| compound | symmetry | system | theory | result |
|---|---|---|---|---|
| Sr2AlSbO6 | I4/mmm | - | r2SCAN | net spin moment 0.00 μB per atom |
| PbCr2O4 | Fd-3m | - | r2SCAN+U | mass density 7.06 g/cc; ΔE vs. competing phases 114 meV/atom |
| RbMn2Zn2As3 | R-3m | - | r2SCAN+rVV10 | calculated VBM–CBM gap 0.75 eV |
| Cs2CuP | Cmcm | - | HSE06 | formation energy from the elements -0.33 eV per atom |
| LiOH·H2O | C2/m | - | optB86b-vdW | net spin moment 0.00 μB per atom |
| ScAl3P4 | P-43m | - | r2SCAN | net spin moment 0.00 μB per atom |
| C14 ZrAl2 | P63/mmc | - | PBEsol, at 300 K with vibrations | atomic volume at 300 K with phonon contributions (PBEsol) 17.51 A^3/atom |
| MnTiI2Cl2 | P-3m1 | double counting: following, kelvin: 600 | PBEsol+DMFT at 600 K, paramagnetic | largest long-time local moment (z component, paramagnetic DMFT) 4.9 Bohr magnetons; largest DMFT instantaneous local moment m_inst along the spin quantisation axis 4.91 Bohr magnetons |
| YCuAl | P-62m | - | r2SCAN | modulus of rigidity (G) 47 GPa; Young's modulus 119 GPa |
| K2(HF)3(HF2)F·H2O | C2/m | - | r2SCAN+rVV10 | calculated smallest direct gap 6.44 eV |
| AgCuF3 | Pnma | - | r2SCAN | mass density 6.08 g/cc; cohesion energy 3.46 eV per atom |
| ZnAlSbTe | Pmm2 | - | r2SCAN+rVV10 | net spin moment 0.00 μB per atom |